Calculated properties

180° domain wall on (010) in ferroelectric orthorhombic Pca2_1 Hf0.5Zr0.5O2 with Si substituted for Hf at the wall, with the tetragonal pattern kept and the polar layers in register, cations ordered in planes that alternate along c, at -2% biaxial strain across the polar axis, charge 0, defect at (0, 0, 0) of the non-polar parent's cell, one defect per 53 Å² of wall
functional: r2SCAN+rVV10
remark: not checked against measurements
absolute domain-to-domain energy difference of the defect: 0.002 eV

a vacancy of O at the 180° domain wall on (100) in polar orthorhombic (Pca21) ZrO2, with the tetragonal pattern reversed and the polar layers in register, charge 0, defect at (0.25, 0.75, 0.25) of the non-polar parent's cell, 3-fold O site, one defect per 51 Å² of wall
functional: r2SCAN on r2SCAN+rVV10 geometries
remark: not checked against measurements
absolute domain-to-domain energy difference of the defect: 0.000 eV

Y in place of Hf paired with a vacancy of O at the 180° domain wall on (100) in polar orthorhombic (Pca21) HfO2, with the tetragonal pattern reversed and the polar layers in register, charge +1, defect at (0, 0, 0) and (-0.25, -0.25, 0.25) of the non-polar parent's cell, 3-fold O site, one defect per 51 Å² of wall
functional: PBEsol on r2SCAN+rVV10 geometries
remark: not checked against measurements; uncorrected for its images' field, which can attract the wall
absolute domain-to-domain energy difference of the defect: 0.000 eV

180° domain wall on (010) in ferroelectric orthorhombic Pca2_1 HfO2 with Si substituted for Hf at the wall, with the tetragonal pattern kept and the polar layers in register, at -1% biaxial strain across the polar axis, charge 0, defect at (0, 0, 0) of the non-polar parent's cell, one defect per 53 Å² of wall
functional: PBEsol on r2SCAN+rVV10 geometries
remark: not checked against measurements
absolute domain-to-domain energy difference of the defect: 0.000 eV

V_O at the 180° (010) domain wall in orthorhombic Pca2_1 HfO2, with the tetragonal pattern kept and the polar layers in register, charge +1, defect at (0.25, 0.75, 0.25) of the non-polar parent's cell, 3-fold O site, one defect per 53 Å² of wall
functional: HSE06 on r2SCAN+rVV10 geometries
remark: not checked against measurements; uncorrected for its images' field, which can attract the wall
absolute domain-to-domain energy difference of the defect: 0.009 eV

substitutional Al on the Hf site at the 90° head-to-tail (011) domain wall of orthorhombic Pca2_1 Hf0.5Zr0.5O2, a twin that exchanges b and c, by the operation (a,c,b), cations ordered in planes that alternate along a, charge -1, defect at (0, 0, 0) of the non-polar parent's cell, one defect per 75 Å² of wall
functional: PBEsol on r2SCAN+rVV10 geometries
remark: not checked against measurements; the periodic cell distorts the wall's potential step; uncorrected for its images' field, which can attract the wall
absolute domain-to-domain energy difference of the defect: 0.000 eV

La in place of Hf paired with a vacancy of O at the head-to-tail 90° domain wall on (011) in polar orthorhombic (Pca21) Hf0.5Zr0.5O2, a twin that exchanges b and c, by the operation (a,c,b), cations ordered in planes that alternate along a, charge +1, defect at (0, 0, 0) and (0.25, -0.25, -0.25) of the non-polar parent's cell, 3-fold O site, one defect per 75 Å² of wall
functional: HSE06 on r2SCAN+rVV10 geometries
remark: not checked against measurements; the periodic cell distorts the wall's potential step; uncorrected for its images' field, which can attract the wall
absolute domain-to-domain energy difference of the defect: 0.002 eV

Y_Zr + V_O complex at the (010)-plane 180° domain wall in Pca2₁ orthorhombic ZrO2, with the tetragonal pattern kept and the polar layers in register, charge +1, defect at (0, 0, 0) and (0.25, -0.25, 0.25) of the non-polar parent's cell, 3-fold O site, one defect per 54 Å² of wall
functional: HSE06 on r2SCAN+rVV10 geometries
remark: not checked against measurements; the defect's form is only metastable; uncorrected for its images' field, which can attract the wall
absolute domain-to-domain energy difference of the defect: 0.033 eV

Gd_Hf + V_O complex at the (010)-plane 180° domain wall in Pca2₁ orthorhombic HfO2, with the tetragonal pattern kept and the polar layers in register, charge +1, defect at (0, 0, 0) and (0.25, -0.25, 0.25) of the non-polar parent's cell, 3-fold O site, one defect per 53 Å² of wall
functional: r2SCAN on r2SCAN+rVV10 geometries
remark: not checked against measurements; uncorrected for its images' field, which can attract the wall; the defect changes its form as the wall passes
absolute domain-to-domain energy difference of the defect: 0.066 eV

180° domain wall on (100) in ferroelectric orthorhombic Pca2_1 HfO2 with Al substituted for Hf at the wall, with the tetragonal pattern reversed and the polar layers in register, charge -1, defect at (0, 0, 0) of the non-polar parent's cell, one defect per 51 Å² of wall
functional: r2SCAN+rVV10
remark: not checked against measurements; uncorrected for its images' field, which can attract the wall
absolute domain-to-domain energy difference of the defect: 0.004 eV

V_O at the 180° (010) domain wall in orthorhombic Pca2_1 Hf0.5Zr0.5O2, with the tetragonal pattern kept and the polar layers in register, cations ordered in planes that alternate along c, at +1% biaxial strain across the polar axis, charge +2, defect at (0.25, 0.75, 0.25) of the non-polar parent's cell, 3-fold O site, one defect per 53 Å² of wall
functional: r2SCAN+rVV10
remark: not checked against measurements; the periodic cell distorts the wall's potential step; uncorrected for its images' field, which can attract the wall
absolute domain-to-domain energy difference of the defect: 0.016 eV

180° domain wall on (100) in ferroelectric orthorhombic Pca2_1 HfO2 with La substituted for Hf at the wall, with the tetragonal pattern kept and the polar layers in register, charge -1, defect at (0, 0, 0) of the non-polar parent's cell, one defect per 51 Å² of wall
functional: HSE06 on r2SCAN+rVV10 geometries
remark: not checked against measurements; uncorrected for its images' field, which can attract the wall
absolute domain-to-domain energy difference of the defect: 0.007 eV

Zr in place of Hf at the 180° domain wall on (100) in polar orthorhombic (Pca21) HfO2, with the tetragonal pattern kept and the polar layers in register, charge 0, defect at (0.5, 0, 0.5) of the non-polar parent's cell, one defect per 51 Å² of wall
functional: HSE06 on r2SCAN+rVV10 geometries
remark: not checked against measurements
absolute domain-to-domain energy difference of the defect: 0.000 eV

substitutional N on the O site at the 90° head-to-tail (011) domain wall of orthorhombic Pca2_1 HfO2, a twin that exchanges b and c, by the operation (a,c,b), charge -1, defect at (0.25, 0.75, 0.75) of the non-polar parent's cell, 3-fold O site, one defect per 74 Å² of wall
functional: PBEsol on r2SCAN+rVV10 geometries
remark: not checked against measurements; the periodic cell distorts the wall's potential step; uncorrected for its images' field, which can attract the wall
absolute domain-to-domain energy difference of the defect: 0.001 eV

180° domain wall on (100) in ferroelectric orthorhombic Pca2_1 Hf0.5Zr0.5O2 with Gd substituted for Hf at the wall, with the tetragonal pattern kept and the polar layers in register, cations ordered in planes that alternate along c, charge -1, defect at (0, 0, 0) of the non-polar parent's cell, one defect per 51 Å² of wall
functional: HSE06 on r2SCAN+rVV10 geometries
remark: not checked against measurements; the two domains differ here, though by symmetry they shouldn't; uncorrected for its images' field, which can attract the wall
absolute domain-to-domain energy difference of the defect: 0.026 eV

Gd in place of Zr at the 180° domain wall on (010) in polar orthorhombic (Pca21) ZrO2, with the tetragonal pattern kept and the polar layers in register, charge -1, defect at (0, 0, 0) of the non-polar parent's cell, one defect per 54 Å² of wall
functional: LDA on r2SCAN+rVV10 geometries
remark: not checked against measurements; uncorrected for its images' field, which can attract the wall
absolute domain-to-domain energy difference of the defect: 0.001 eV

W in place of Hf at the 180° domain wall on (010) in polar orthorhombic (Pca21) Hf0.5Zr0.5O2, with the tetragonal pattern kept and the polar layers in register, cations ordered in planes that alternate along c, charge +2, defect at (0, 0, 0) of the non-polar parent's cell, one defect per 53 Å² of wall
functional: LDA on r2SCAN+rVV10 geometries
remark: not checked against measurements; uncorrected for its images' field, which can attract the wall
absolute domain-to-domain energy difference of the defect: 0.000 eV

Y in place of Hf paired with a vacancy of O at the 180° domain wall on (100) in polar orthorhombic (Pca21) Hf0.5Zr0.5O2, with the tetragonal pattern reversed and the polar layers in register, cations ordered in planes that alternate along c, charge +1, defect at (0, 0, 0) and (0.25, -0.25, 0.25) of the non-polar parent's cell, 3-fold O site, one defect per 51 Å² of wall
functional: PBEsol on r2SCAN+rVV10 geometries
remark: not checked against measurements; uncorrected for its images' field, which can attract the wall
absolute domain-to-domain energy difference of the defect: 0.006 eV

La in place of Zr at the 180° domain wall on (010) in polar orthorhombic (Pca21) ZrO2, with the tetragonal pattern kept and the polar layers in register, charge -1, defect at (0, 0, 0) of the non-polar parent's cell, one defect per 54 Å² of wall
functional: r2SCAN+rVV10
remark: not checked against measurements; uncorrected for its images' field, which can attract the wall
absolute domain-to-domain energy difference of the defect: 0.000 eV

180° domain wall on (100) in ferroelectric orthorhombic Pca2_1 ZrO2 with N substituted for O at the wall, with the tetragonal pattern reversed and the polar layers in register, charge -1, defect at (0.25, 0.75, 0.25) of the non-polar parent's cell, 3-fold O site, one defect per 51 Å² of wall
functional: LDA on r2SCAN+rVV10 geometries
remark: not checked against measurements; uncorrected for its images' field, which can attract the wall
absolute domain-to-domain energy difference of the defect: 0.001 eV

180° domain wall on (100) in ferroelectric orthorhombic Pca2_1 HfO2 with Ce substituted for Hf at the wall, with the tetragonal pattern kept and the polar layers in register, charge 0, defect at (0, 0, 0) of the non-polar parent's cell, one defect per 51 Å² of wall
functional: r2SCAN+rVV10
remark: not checked against measurements
absolute domain-to-domain energy difference of the defect: 0.004 eV

180° domain wall on (010) in ferroelectric orthorhombic Pca2_1 ZrO2 with Sr substituted for Zr at the wall, with the tetragonal pattern kept and the polar layers in register, charge -2, defect at (0, 0, 0) of the non-polar parent's cell, one defect per 54 Å² of wall
functional: HSE06 on r2SCAN+rVV10 geometries
remark: not checked against measurements; the periodic cell distorts the wall's potential step; uncorrected for its images' field, which can attract the wall
absolute domain-to-domain energy difference of the defect: 0.001 eV